substrate-free ZrO2 film 6 cation layers thick, cut parallel to the (100) plane of the antipolar Pbca crystal, indexed on a 10.1 × 5.3 × 5.1 Å cell, at +3% biaxial strain, bare by one-shot HSE06 on r2SCAN+rVV10 orbitals and geometries (remark: not checked against measurements) -> energy of the corresponding bulk at the same strain with respect to unstrained monoclinic (P21/c) bulk 140.6 meV per cation
substrate-free HfO2 film 8 cation layers thick, cut parallel to the (112) plane of the tetragonal P42/nmc crystal, indexed on a 3.6 × 3.6 × 5.2 Å cell, at +3% biaxial strain, bare by LDA on r2SCAN+rVV10 geometries (remark: not checked against measurements) -> energy of the corresponding bulk at the same strain with respect to unstrained monoclinic (P21/c) bulk 187.4 meV per cation
Pca2_1 Hf0.5Zr0.5O2 (100) slab in vacuum (6 cation layers), polar axis c, Hf and Zr in alternate planes, at +3% biaxial strain, bare by HSE06 on r2SCAN+rVV10 geometries (remark: not checked against measurements) -> energy of the corresponding bulk at the same strain with respect to unstrained monoclinic (P21/c) bulk 153.5 meV per cation